First-principles data

[r²SCAN-L] Ru4Zn2GaGe [P4/mmm, tetragonal], point defect Ru_Ge⁰, 32-atom supercell: density of electronic states g(E) within roughly 0.4 eV on either side of the Fermi level = 1.088 states/eV per atom
[r²SCAN+D3(BJ)] LaSc3I4Br4 [Cm, monoclinic]: computed bandgap energy = 0.00 eV
[BEEF-vdW] TaZnAl2 [P4/mmm, tetragonal]: density of electronic states g(E) within roughly 0.4 eV on either side of the Fermi level = 0.457 states/eV per atom
[HSE03] La3RhAg2In3 [P31m, trigonal]: density of electronic states g(E) within roughly 0.4 eV on either side of the Fermi level = 0.790 states/eV per atom
[GGA-PBEsol] NiAu5(1 0 0) surface [C2/m, monoclinic], slab thickness = 13.1 Å: E_surf = 1.17 J m⁻²
[HSE] CsRbMgI4 [I4mm, tetragonal]: formation enthalpy = -1.52 eV atom⁻¹
[r²SCAN] NbMo2Si6 [C222, orthorhombic], point defect Nb_Mo⁰, 36-atom supercell, elemental reference states: defect formation enthalpy ΔHf = -0.28 eV
[HSE06+D3] W2MoS4Te2 [Cm]: cell length a = 16.82 angstrom, unit cell dimension b = 3.256 angstrom, lattice parameter c = 6.853 angstrom, ρ = 7.770 g/cm^3, average nearest-neighbor distance ⟨dNN⟩ = 2.455 angstrom, lattice angle β of the conventional cell = 105.4 degrees